Simulation summary

Crystal & Symmetry & System & Functional & Result & measured \\
\hline
ordered In$_{0.5}$Ga$_{0.5}$SeI & Cm, no. 8 & +1.5% (010) biaxial strain & rVV10 & lowest optical-branch frequency at the BZ center (negative for an imaginary mode) 27.07 cm-1 & - \\
Ti$_{4}$NiAg & Cmmm, no. 65 & - & DFT-PBEsol & lowest optical-branch frequency at the BZ center (negative for an imaginary mode) -75.52 cm-1 & - \\
Sc$_{2}$Ag$_{3}$ & I4/mmm, no. 139 & at 7.5 gigapascals & DFT-HSE06 & lowest optical-branch frequency at the BZ center (negative for an imaginary mode) 104.2 cm-1 & - \\
Y2CrN & R-3m & +1.5% biaxial strain in the (0001) plane & DFT-PBEsol & lowest optical-branch frequency at the BZ center (negative for an imaginary mode) 105.8 cm-1 & - \\
Mg$_{2}$NiAu & Fm$\bar{3}$m, no. 225 & - & PET-OMat-S (machine-learned potential) & lowest optical-branch frequency at the BZ center (negative for an imaginary mode) 91.56 cm-1 & - \\
KTlGe$_{2}$Br$_{6}$ & R3, no. 146 & - & DFT-r2SCAN & lowest optical-branch frequency at the BZ center (negative for an imaginary mode) 30.62 cm-1 & - \\
KCa$_{2}$InI$_{6}$ & R3, no. 146 & - & DFT-r2SCAN & lowest optical-branch frequency at the BZ center (negative for an imaginary mode) 30.96 cm-1; ε$_{∞}$ (isotropic average) 3.625; static refractive index n(0) averaged over directions 1.904; Δn (n$_{e}$ − n$_{o}$) -0.033 & - \\
MgSe$_{2}$ & R$\bar{3}$m, no. 166 & +2.4% (0001) biaxial strain & DFT (LDA) & lowest optical-branch frequency at the BZ center (negative for an imaginary mode) 79.22 cm-1 & - \\
beta-SeO$_{2}$ & - & +1.6% (001) biaxial strain & HSE06+D3(BJ) & lowest optical-branch frequency at the BZ center (negative for an imaginary mode) 36.76 cm-1 & - \\
AgCd$_{2}$GaTe$_{4}$ & I$\bar{4}$2m, no. 121 & - & DFT-r2SCAN & lowest optical-branch frequency at the BZ center (negative for an imaginary mode) 32.41 cm-1 & - \\
Cu$_{2}$ZnSnS$_{2}$Te$_{2}$ & Fmm2, no. 42 & - & DFT-r2SCAN & lowest optical-branch frequency at the BZ center (negative for an imaginary mode) 56.86 cm-1 & - \\
Cd$_{5}$ZnSSe$_{5}$ & R3, no. 146 & -0.5% (0001) biaxial strain & HSE12s & lowest optical-branch frequency at the BZ center (negative for an imaginary mode) 40.24 cm-1 & - \\
CsCl-type CoSi & Pm$\bar{3}$m, no. 221 & +0.5% [001] uniaxial strain & DFT-r2SCAN & lowest optical-branch frequency at the BZ center (negative for an imaginary mode) 289.5 cm-1 & - \\
CuSiAsTe & R3m, no. 160 & - & PET-OMAD-S (machine-learned potential) & lowest optical-branch frequency at the BZ center (negative for an imaginary mode) 48.97 cm-1 & - \\
Cd4SSe3 & R-3m & - & DFT-PBEsol & lowest optical-branch frequency at the BZ center (negative for an imaginary mode) -52.81 cm-1 & - \\
MnCoNi$_{4}$ & Pmm2, no. 25 & - & PET-OMat-S (machine-learned potential) & lowest optical-branch frequency at the BZ center (negative for an imaginary mode) 99.43 cm-1 & - \\
TeSe2 & C2 & - & vdW-DF & lowest optical-branch frequency at the BZ center (negative for an imaginary mode) 90.91 cm-1 & - \\
MgP$_{2}$O$_{6}$ & C2/m, no. 12 & using the MgAs$_{2}$O$_{6}$ cell parameters & DFT-r2SCAN & lowest optical-branch frequency at the BZ center (negative for an imaginary mode) -448.7 cm-1; ε$_{∞}$ (isotropic average) 2.682; static refractive index n(0) averaged over directions 1.638 & unstrained MgP2O6 (amorphous): refractive index 1.4974 (at 546.1 nm) \\
FrTl$_{2}$NbS$_{4}$ & I$\bar{4}$2m, no. 121 & +0.8% [110] uniaxial strain & DFT-r2SCAN & lowest optical-branch frequency at the BZ center (negative for an imaginary mode) 25.47 cm-1; ε$_{∞}$ (isotropic average) 5.035; static refractive index n(0) averaged over directions 2.244 & - \\
Tl$_{2}$H$_{2}$I$_{3}$Br & Fmm2, no. 42 & - & HISS & lowest optical-branch frequency at the BZ center (negative for an imaginary mode) -44.15 cm-1 & - \\
BaSc$_{2}$AgZn & I4mm, no. 107 & - & DFT-PBEsol & lowest optical-branch frequency at the BZ center (negative for an imaginary mode) 81.54 cm-1 & - \\
Ag$_{2}$AsS$_{3}$ & Imm2, no. 44 & under biaxial strain of -4.5% in the (100) plane, other dimensions fixed & PET-OMat-S (machine-learned potential) & lowest optical-branch frequency at the BZ center (negative for an imaginary mode) 41.02 cm-1 & - \\
InCdF$_{3}$ & Pm$\bar{3}$m, no. 221 & - & vdW-DF-cx & lowest optical-branch frequency at the BZ center (negative for an imaginary mode) -74.79 cm-1 & - \\
Nb$_{5}$Mo$_{3}$ & P4/mmm, no. 123 & at 4.5 gigapascals & DFT-HSE06 & lowest optical-branch frequency at the BZ center (negative for an imaginary mode) 49.29 cm-1 & - \\